Within HSE, O-site C (C_O) in bixbyite In2O3 [Ia-3] (charge +3, spin 1/2, about C1 symmetry, nucleus: In with 3 O at 2.01 to 2.32 Å and 1 C at 2.12 Å, with the most spin) (remark: this charge is never the stable one; the isotropic part lacks core polarization) is found to have a Fermi contact hyperfine parameter a of ¹¹⁵In of 1260 MHz and an anisotropic ¹¹⁵In hyperfine interaction constant b (A∥ = a + 2b) of 82.7 MHz.
Within a collision-limit estimate on ωB97M(2)//PBE0-D3(BJ), the gas-phase reaction [InMe2F]2 → 2 InMe2F (remark: not checked against measurements) is found to have a log10 of the upper limit to the high-pressure-limit rate constant (s⁻¹) at 200 °C of -2.3 and a log10 of the upper limit to the high-pressure-limit rate constant (s⁻¹) at 300 °C of 1.4.